DFT results

formula, system, theory, result
wurtzite-type AlN with indium substituted on 16.7% of the cation sites, "(0001) growth plane, -3% biaxial strain, disorder represented by a single quasi-random Al₄₀In₈N₄₈ supercell", r2SCAN+rVV10, average QTAIM atomic charge of Al 2.50 e; average QTAIM atomic charge of In 1.55 e; average QTAIM atomic charge of N -2.34 e
wurtzite-type Al₀.₇₅Sc₀.₂₅N with yttrium substituted on 16.7% of the cation sites, "(0001) growth plane, -2% biaxial strain, disorder represented by a single quasi-random Al₂₈Sc₁₂Y₈N₄₈ supercell", r2SCAN+rVV10, average QTAIM atomic charge of Al 2.49 e; average QTAIM atomic charge of Y 1.95 e; average QTAIM atomic charge of Sc 1.87 e; average QTAIM atomic charge of N -2.25 e
rock salt AlN with Sc on 16.7% of the cation sites, "stress-free, one quasi-random Al40Sc8N48 cell", r2SCAN+rVV10, average QTAIM atomic charge of Al 2.54 e; average QTAIM atomic charge of Sc 1.89 e; average QTAIM atomic charge of N -2.43 e
"Al₀.₇₅Sc₀.₂₅N:La (16.7 cat%), layered hexagonal structure with the layers fixed flat", "wz (0001) in-plane lattice, ε∥ = -1%, 1 SQS, Al₂₈Sc₁₂La₈N₄₈", r2SCAN+rVV10, average QTAIM atomic charge of Al 2.48 e; average QTAIM atomic charge of La 1.78 e; average QTAIM atomic charge of Sc 1.85 e; average QTAIM atomic charge of N -2.21 e
"P21/c ZrO₂ with 6.25% of the cations replaced by Al, charge-balanced by O vacancies at 1.56% site concentration", "polar-phase (111) in-plane lattice, ε∥ = +3%, this phase in its lowest-energy epitaxial orientation, single quasirandom Zr₃₀Al₂O₆₃ supercell", r2SCAN+rVV10, average QTAIM atomic charge of Al 2.59 e; average QTAIM atomic charge of Zr 2.68 e; average QTAIM atomic charge of O -1.36 e
wurtzite-type Al₀.₇₅Sc₀.₂₅N with gallium substituted on 8.33% of the cation sites, "(0001) growth plane, +3% biaxial strain, disorder represented by a single quasi-random Al₃₂Sc₁₂Ga₄N₄₈ supercell", r2SCAN+rVV10, average QTAIM atomic charge of Al 2.49 e; average QTAIM atomic charge of Ga 1.64 e; average QTAIM atomic charge of Sc 1.90 e; average QTAIM atomic charge of N -2.27 e
wurtzite Al0.75Sc0.25N with Y on 8.33% of the cation sites, "(0001) film at 0% biaxial strain, one quasi-random Al32Sc12Y4N48 cell", r2SCAN+rVV10, average QTAIM atomic charge of Al 2.49 e; average QTAIM atomic charge of Y 1.96 e; average QTAIM atomic charge of Sc 1.88 e; average QTAIM atomic charge of N -2.29 e
tetragonal (P42/nmc) Hf0.5Zr0.5O2 with Al on 6.25% of the cation sites and compensating vacancies on 1.56% of the O sites, "clamped to the polar phase's (001) plane at -1% biaxial strain, in its own lowest orientation, one quasi-random Hf15Zr15Al2O63 cell", r2SCAN+rVV10, average QTAIM atomic charge of Al 2.59 e; average QTAIM atomic charge of Hf 2.72 e; average QTAIM atomic charge of Zr 2.69 e; average QTAIM atomic charge of O -1.37 e